| Crystal | Symmetry | Method | D(E_F) [per eV per atom] |
|---|---|---|---|
| Ba8RhAu3 | C222 | r2SCAN | 0.55 |